Computed values

Task: estimate the rev-vdW-DF2//r2SCAN+rVV10 result for C$_2$H$_6$ on GaN(0001), top Ga atoms three-quarters NH$_2$-terminated and one-quarter NH$_3$-terminated (molecular adsorption, coverage 0.95 nm⁻²) (remark: not checked against measurements; the slab has an unscreened polarization field).
Answer: E$_{ad}$ (negative values indicate attraction to the surface) -0.18 eV